Simulation summary

| Crystal | Case | Method | Remark | Result |
|---|---|---|---|---|
| InSb (F-43m) with Ga on 3.12% of the In sites (4.5×10²⁰ cm⁻³) | periodic array of neutral dopants, at the undoped r2SCAN+rVV10 lattice, no spin-orbit coupling | DFT (r2SCAN) | not checked against measurements | VBM shift upon doping, with host-core alignment -0.006 eV; Bloch character retained by the valence band edge 99 %; fraction of the valence band edge state on gallium 0.4 %; energy shift of the bottom of the conduction band on doping, with the cores of the host atoms lined up -0.048 eV; Bloch character retained by the conduction band edge 98 %; Ga character of the CBM 2.3 % |
| bulk BP (F-43m) in which 1.56% of the phosphorus sites are occupied by silicon (impurity density 6.7×10²⁰ cm⁻³) | neutral dopants in a periodic supercell, undoped r2SCAN lattice parameters, without SOC | LAK on r2SCAN geometries | not checked against measurements | VBM shift upon doping, with host-core alignment 0.114 eV; Bloch character retained by the valence band edge 93 %; fraction of the valence band edge state on silicon 2.8 %; energy shift of the bottom of the conduction band on doping, with the cores of the host atoms lined up 0.037 eV; Bloch character retained by the conduction band edge 99 %; Si character of the CBM 0.4 % |